Task: estimate the r2SCAN result for the P21/c monoclinic phase of HfO₂ with Ba dopants at 6.25% of cation sites and charge-neutralizing O vacancies at 3.12% of sites (lattice-matched to the polar phase's (001) plane under +2% biaxial strain, own minimum-energy orientation, cation disorder from a single Hf₃₀Ba₂O₆₂ SQS) (remark: not checked against measurements).
Answer: mean static permittivity (at fixed strain) 19.2, static permittivity normal to the film (at fixed strain, with its long axis in the film's plane and its twofold axis in the film's plane) 22.4, mean optical permittivity 4.48, lowest principal static permittivity (at fixed strain) 15.9, middle principal static permittivity (at fixed strain) 19.1 and highest principal static permittivity (at fixed strain) 22.7

Q: What does r²SCAN+rVV10 give for t-phase (P42/nmc) HfO₂ with La and Ti dopants on 12.5% and 6.25% of the cation sites and compensating vacancies on 3.12% of the O sublattice (fully relaxed Hf₂₆La₄Ti₂O₆₂ supercell, one special quasi-random structure) (remark: this method missed its lab check; the tetragonal cell is distorted, and is tetragonal only on average)?
A: The mean static permittivity (at fixed strain) is 30.4, the lowest principal static permittivity (at fixed strain) is 24.0, the middle principal static permittivity (at fixed strain) is 26.0 and the highest principal static permittivity (at fixed strain) is 41.1.

Task: estimate the r²SCAN+rVV10 result for tetragonal (P42/nmc) Hf0.5Zr0.5O2 with Ni on 6.25% of the cation sites and compensating vacancies on 3.12% of the O sites (stress-free, one quasi-random Hf15Zr15Ni2O62 cell) (remark: this method missed its lab check; the tetragonal cell is distorted, and is tetragonal only on average).
Answer: mean static permittivity (at fixed strain) 37.0, lowest principal static permittivity (at fixed strain) 19.6, middle principal static permittivity (at fixed strain) 37.0 and highest principal static permittivity (at fixed strain) 54.5

Task: estimate the PBEsol result for lanthanum and tantalum co-doped HfO₂, monoclinic P21/c polymorph, 3.12% and 3.12% of cation sites respectively (fully relaxed Hf₃₀LaTaO₆₄ supercell, one special quasi-random structure).
Answer: mean static permittivity (at fixed strain) 18.9, lowest principal static permittivity (at fixed strain) 15.4, middle principal static permittivity (at fixed strain) 19.6 and highest principal static permittivity (at fixed strain) 21.8

Q: What does HSE06 give for gadolinium and tantalum co-doped Hf₀.₅Zr₀.₅O₂, monoclinic P21/c polymorph, 12.5% and 12.5% of cation sites respectively (fully relaxed Hf₁₂Zr₁₂Gd₄Ta₄O₆₄ supercell, one special quasi-random structure)?
A: The mean static permittivity (at fixed strain) is 19.4, the lowest principal static permittivity (at fixed strain) is 16.0, the middle principal static permittivity (at fixed strain) is 20.0 and the highest principal static permittivity (at fixed strain) is 22.1.

Q: What does r²SCAN+rVV10 give for the P42/nmc polymorph of ZrO₂ with an overall cation-site Y occupancy of 12.5%, a compensating O-site vacancy fraction of 3.12% and the dopants ordered to fill contiguous cation planes one at a time, perpendicular to the polar polymorph's c axis (fully relaxed Zr₂₈Y₄O₆₂ supercell) (remark: this method missed its lab check; the tetragonal cell is distorted, and is tetragonal only on average; the cell is held, and may deform if free; the atoms moved further after the cell was relaxed, which leaves some stress)?
A: The mean static permittivity (at fixed strain) is 32.8, the lowest principal static permittivity (at fixed strain) is 30.4, the middle principal static permittivity (at fixed strain) is 33.8 and the highest principal static permittivity (at fixed strain) is 34.2.

Task: estimate the r²SCAN+rVV10 result for tetragonal (P42/nmc) ZrO2 with Sr on 3.12% of the cation sites and compensating vacancies on 1.56% of the O sites (clamped to the polar phase's (111) plane at -3% biaxial strain, in its own lowest orientation, one quasi-random Zr31SrO63 cell) (remark: this method missed its lab check; the tetragonal cell is distorted, and is tetragonal only on average; linear only in small fields).
Answer: mean static permittivity (at fixed strain) 53.8, static permittivity normal to the film (at fixed strain, with its fourfold axis at about 55° to the film's normal) 85.6, lowest principal static permittivity (at fixed strain) 18.4, middle principal static permittivity (at fixed strain) 31.0 and highest principal static permittivity (at fixed strain) 112.1

Task: estimate the HSE06 result for Zn/Mo co-substituted Pca2₁ ZrO₂ (Zn on 3.12% of cation sites, Mo on 3.12% of cation sites) (fully relaxed Zr₃₀ZnMoO₆₄ supercell, one special quasi-random structure).
Answer: mean static permittivity (at fixed strain) 27.1, static permittivity along the long axis a (at fixed strain) 21.7, static permittivity along b (at fixed strain) 29.0 and static permittivity along the polar axis c (at fixed strain) 30.5

Task: estimate the PBEsol result for polar orthorhombic (Pca21) Hf0.5Zr0.5O2 with Ga on 6.25% of the cation sites and compensating vacancies on 1.56% of the O sites ((001) film at 0% biaxial strain, one quasi-random Hf15Zr15Ga2O63 cell) (remark: not checked against measurements).
Answer: mean static permittivity (at fixed strain) 25.7, static permittivity normal to the film (at fixed strain) 28.9, mean optical permittivity 5.26, static permittivity along the long axis a (at fixed strain) 21.5, static permittivity along b (at fixed strain) 26.9 and static permittivity along the polar axis c (at fixed strain) 28.9

Task: estimate the r²SCAN+rVV10 result for polar orthorhombic (Pca21) HfO2 ((111) film at -2% biaxial strain) (remark: not checked against measurements).
Answer: mean static permittivity (at fixed strain) 19.9, static permittivity normal to the film (at fixed strain) 21.3, mean optical permittivity 4.75, static permittivity along the long axis a (at fixed strain) 17.8, static permittivity along b (at fixed strain) 21.3 and static permittivity along the polar axis c (at fixed strain) 20.6

Q: What does r²SCAN+rVV10 give for orthorhombic Pca2_1 Hf₀.₅Zr₀.₅O₂ with Gd and Ce on 12.5% and 6.25% of the cation sites and compensating V_O on 3.12% of the O sites (fully relaxed Hf₁₃Zr₁₃Gd₄Ce₂O₆₂ supercell, one special quasi-random structure) (remark: the polar phase is strongly distorted; a more distorted form of the stress-free polar phase is lower; linear only in small fields)?
A: The mean static permittivity (at fixed strain) is 38.1, the static permittivity along the long axis a (at fixed strain) is 24.4, the static permittivity along b (at fixed strain) is 32.3 and the static permittivity along the polar axis c (at fixed strain) is 57.5.

Q: What does LDA give for a rutile TiO₂ supercell (8 formula units) with 1 Al substituting for Ti and 1 F for O (film orientation: (110), biaxial strain: 0%, space group: Cm, configuration: lowest in energy found, axes: ideal rutile with a ≤ b, conditions: single domain, 0 K, fixed strain) (remark: the same calculation in r2SCAN+rVV10 missed its lab check; the cell is polar, so this may be a frozen ferroelectric's response; undoped rutile TiO2 comes out much too soft)?
A: The mean static permittivity is 95.1, the static permittivity normal to the film is 102, the static permittivity along a is 85.6, the static permittivity along b is 85.6 and the static permittivity along c is 114.

Q: What does PBEsol give for polar o-Hf₀.₅Zr₀.₅O₂ with 6.25% of the cations replaced by Sc and 1.56% of the O sites left vacant as compensation ((111) film, biaxial strain ε = 0%, one quasi-random cation arrangement in a Hf₁₅Zr₁₅Sc₂O₆₃ cell) (remark: not checked against measurements)?
A: The mean static permittivity (at fixed strain) is 24.0, the static permittivity normal to the film (at fixed strain) is 23.7, the mean optical permittivity is 5.28, the static permittivity along the long axis a (at fixed strain) is 21.0, the static permittivity along b (at fixed strain) is 25.7 and the static permittivity along the polar axis c (at fixed strain) is 25.3.

Task: estimate the PBEsol result for polar orthorhombic (Pca21) Hf0.5Zr0.5O2 with La on 6.25% of the cation sites and compensating vacancies on 1.56% of the O sites ((001) film at +3% biaxial strain, one quasi-random Hf15Zr15La2O63 cell) (remark: not checked against measurements).
Answer: mean static permittivity (at fixed strain) 30.2, static permittivity normal to the film (at fixed strain) 31.5, mean optical permittivity 5.25, static permittivity along the long axis a (at fixed strain) 23.6, static permittivity along b (at fixed strain) 35.4 and static permittivity along the polar axis c (at fixed strain) 31.5

Q: What does r2SCAN give for scandium and tantalum co-doped Hf₀.₅Zr₀.₅O₂, monoclinic P21/c polymorph, 3.12% and 3.12% of cation sites respectively (fully relaxed Hf₁₅Zr₁₅ScTaO₆₄ supercell, one special quasi-random structure)?
A: The mean static permittivity (at fixed strain) is 19.0, the lowest principal static permittivity (at fixed strain) is 15.7, the middle principal static permittivity (at fixed strain) is 19.8 and the highest principal static permittivity (at fixed strain) is 21.6.

Q: What does r2SCAN give for polar o-Hf₀.₅Zr₀.₅O₂ with 3.12% of the cations replaced by Mg and 1.56% of the O sites left vacant as compensation ((111) film, biaxial strain ε = +3%, one quasi-random cation arrangement in a Zr₁₆Hf₁₅MgO₆₃ cell) (remark: not checked against measurements)?
A: The mean static permittivity (at fixed strain) is 29.5, the static permittivity normal to the film (at fixed strain) is 26.8, the mean optical permittivity is 4.77, the static permittivity along the long axis a (at fixed strain) is 21.5, the static permittivity along b (at fixed strain) is 32.3 and the static permittivity along the polar axis c (at fixed strain) is 34.8.

Task: estimate the PBEsol result for SrTiO₃ (perovskite, 4 f.u. cell, 1 Y in place of Ti, 1 F in place of O) (minimum-energy configuration among those sampled, fully optimized, P1 symmetry, a ≤ b ≤ c in pseudocubic notation, monodomain, clamped-cell response at 0 K) (remark: the same calculation in r2SCAN+rVV10 missed its lab check; the cell is polar, so this may be a frozen ferroelectric's response; omits the quantum motion that keeps real SrTiO3 non-polar).
Answer: mean static permittivity 48.5, static permittivity along a 82.2, static permittivity along b 35.0 and static permittivity along c 28.3

Task: estimate the r²SCAN+rVV10 result for charge-compensated Sb-doped tetragonal ZrO₂ (P42/nmc) with Sb on 6.25% of cation sites and vacancies on 1.56% of O sites (fully relaxed Zr₃₀Sb₂O₆₃ supercell, one special quasi-random structure) (remark: this method missed its lab check; the tetragonal cell is distorted, and is tetragonal only on average).
Answer: mean static permittivity (at fixed strain) 38.8, lowest principal static permittivity (at fixed strain) 23.1, middle principal static permittivity (at fixed strain) 44.5 and highest principal static permittivity (at fixed strain) 48.7

Task: estimate the HSE06 result for Hf₀.₅Zr₀.₅O₂ doped with 12.5% V (cation-site basis) in the polar orthorhombic Pca2_1 phase, with 3.12% cation vacancies (cation-site basis) as charge compensation (fully relaxed Zr₁₄Hf₁₃V₄O₆₄ supercell, one special quasi-random structure) (remark: the polar phase is strongly distorted; linear only in small fields).
Answer: mean static permittivity (at fixed strain) 28.9, static permittivity along the long axis a (at fixed strain) 21.2, static permittivity along b (at fixed strain) 33.5 and static permittivity along the polar axis c (at fixed strain) 32.2

Q: What does LDA give for rutile TiO2 with 1 Al for Ti and 1 V for Ti in 16 formula units (lowest arrangement found, stress-free, space group Cm, the ideal rutile cell's axes a ≤ b, single domain at 0 K and fixed strain) (remark: the same calculation in r2SCAN+rVV10 missed its lab check; the cell is polar, so this may be a frozen ferroelectric's response; undoped rutile TiO2 comes out much too soft)?
A: The mean static permittivity is 151, the static permittivity along a is 138, the static permittivity along b is 138 and the static permittivity along c is 178.

Q: What does PBEsol give for the P21/c monoclinic phase of ZrO₂ with La dopants at 6.25% of cation sites and charge-neutralizing O vacancies at 1.56% of sites (lattice-matched to the polar phase's (001) plane under -1% biaxial strain, own minimum-energy orientation, cation disorder from a single Zr₃₀La₂O₆₃ SQS) (remark: not checked against measurements)?
A: The mean static permittivity (at fixed strain) is 20.8, the static permittivity normal to the film (at fixed strain, with its long axis along the film's normal and its twofold axis in the film's plane) is 17.7, the mean optical permittivity is 5.31, the lowest principal static permittivity (at fixed strain) is 17.5, the middle principal static permittivity (at fixed strain) is 22.1 and the highest principal static permittivity (at fixed strain) is 23.0.

Task: estimate the LDA result for charge-compensated La-doped tetragonal Hf₀.₅Zr₀.₅O₂ (P42/nmc) with La on 12.5% of cation sites and vacancies on 3.12% of O sites (fully relaxed Hf₁₄Zr₁₄La₄O₆₂ supercell, one special quasi-random structure) (remark: the same calculation in r2SCAN+rVV10 missed its lab check; the tetragonal cell is distorted, and is tetragonal only on average).
Answer: mean static permittivity (at fixed strain) 32.9, lowest principal static permittivity (at fixed strain) 28.2, middle principal static permittivity (at fixed strain) 32.0 and highest principal static permittivity (at fixed strain) 38.6

Task: estimate the HSE06 result for polar orthorhombic HfO₂ (space group 29) with a cation-site Zr fraction of 25% (fully relaxed Hf₂₄Zr₈O₆₄ supercell, one special quasi-random structure).
Answer: mean static permittivity (at fixed strain) 21.7, static permittivity along the long axis a (at fixed strain) 19.0, static permittivity along b (at fixed strain) 23.6 and static permittivity along the polar axis c (at fixed strain) 22.5

Task: estimate the r2SCAN result for tetragonal (P42/nmc) ZrO2 with Lu on 6.25% of the cation sites and compensating vacancies on 1.56% of the O sites (stress-free, one quasi-random Zr30Lu2O63 cell) (remark: the same calculation in r2SCAN+rVV10 missed its lab check).
Answer: mean static permittivity (at fixed strain) 46.5, lowest principal static permittivity (at fixed strain) 20.2, middle principal static permittivity (at fixed strain) 58.0 and highest principal static permittivity (at fixed strain) 61.2